{"formula": "hydroxylated monoclinic HfO2(001), with 7.6 bridging OH per nm², after adding 7.6 HF per nm²", "case": "one impact of a neutral 50 eV Ar atom, incident along the normal, aimed at a point 0.1 Å from the highest Hf atom, on a line that passes 0.70 Å from F at the top and 1.99 Å from H at the top, slab at 0 K, depths below the host's highest atom, negative above it", "xc": "r²SCAN molecular dynamics", "remark": "one trajectory, not a mean", "depth of the incident particle at 26.4 fs [Å]": -0.03, "depth of the incident particle at 41.7 fs [Å]": 0.14, "depth of the incident particle at 66.4 fs [Å]": -0.84, "depth of the incident particle at 91 fs [Å]": -2.02, "depth of the incident particle at 112.7 fs [Å]": -3.16, "depth of the incident particle at 134.3 fs [Å]": -4.31}
{"formula": "clean (0001) face of α-Al₂O₃", "case": "one impact of a neutral 25 eV Ar atom, incident along the normal, aimed at a point 0.1 Å from the highest Al atom, on a line that passes 0.10 Å from Al at the top and 1.61 Å from O 0.1 Å below the top, slab at 0 K, depths below the host's highest atom, negative above it", "xc": "r²SCAN molecular dynamics", "remark": "one trajectory, not a mean", "depth of the incident particle at 1.2 fs [Å]": -3.87, "depth of the incident particle at 7.1 fs [Å]": -3.22, "depth of the incident particle at 13 fs [Å]": -2.57, "depth of the incident particle at 18.9 fs [Å]": -1.93, "depth of the incident particle at 26.3 fs [Å]": -1.29, "depth of the incident particle at 65.4 fs [Å]": -1.59}
{"formula": "α-quartz SiO2(0001) with 9.7 geminal silanols per nm², after 9.7 exchanges per nm² of OH for Cl", "case": "one impact of a neutral 25 eV Ar atom, incident along the normal, on a line that passes 1.93 Å from Cl 0.7 Å above the top and 0.54 Å from O 1.4 Å below the top, slab at 0 K, depths below the host's highest atom, negative above it", "xc": "r²SCAN molecular dynamics", "remark": "one trajectory, not a mean", "depth of the incident particle at 1.2 fs [Å]": -3.84, "depth of the incident particle at 7.1 fs [Å]": -3.19, "depth of the incident particle at 13 fs [Å]": -2.55, "depth of the incident particle at 19 fs [Å]": -1.90, "depth of the incident particle at 25.1 fs [Å]": -1.28, "depth of the incident particle at 31.4 fs [Å]": -0.66}